atomic O adsorbed on Ru(0001) precovered with 0.6 cymene per nm², 1.59 nm² cell, cymene: p-cymene; optB88-vdW//rev-vdW-DF2 (remark: the same calculation in rev-vdW-DF2 missed its lab check on clean surfaces; the clean surface's cell may differ in width); change in E_ads with respect to the pristine surface (positive = less strongly bound): -0.07 eV
Mo((CH3)3CN)2(N(CH3)2)2 adsorbed on Mo(321) precovered with 5.4 Al per nm², A = 1.67 nm²; rev-vdW-DF2 (remark: this method missed its lab check on clean surfaces; an adsorbed state may be short-lived); change in E_ads with respect to the pristine surface (positive = less strongly bound): 1.64 eV